Simulation summary

When Mn6AlSi (space group C2/m) is calculated with r2SCAN (remark: the magnetic order is undecided), the largest atomic moment is 3.32 μB, the magnetisation is 0.00 T and the size of the spin polarisation at Fermi level is 0.00 %.
When Hg15Cd16ZnO32 (space group C2/m) is calculated with r2SCANh, the theoretical band gap is 1.80 eV.
We ran r2SCAN on the (114) TaMn3Pt12 surface (space group P4/mmm) and found that its work function is 5.19 eV.
We ran HSE06 on Sc2OSe2 (space group C2/m) and found that its energy of formation is -2.50 eV/atom.
We ran r2SCAN on KSCN (space group Pbcm) and found that its energy of formation is -0.53 eV/atom. In the lab, KSCN (Pbcm) shows a formation enthalpy of -200.2 kJ/mol (298 K).
When wolframite-type MgMoO4 (space group P2/c) is calculated with r2SCAN, the density is 4.69 g/cm³, the energy above competing phases is 6 meV/atom and the cohesive energy is 5.60 eV/atom.
When SrRh2B2 (space group Fddd) (temperature: 1600) is calculated with PET-MAD, by classical dynamics at 300 K, the linear thermal expansion at 300 K in dynamics under a universal potential is 8.7 10⁻⁶/K.
When LiBeBO3 (space group P2_1/c) is calculated with G0W0@r2SCAN, the theoretical band gap by G0W0 is 9.84 eV.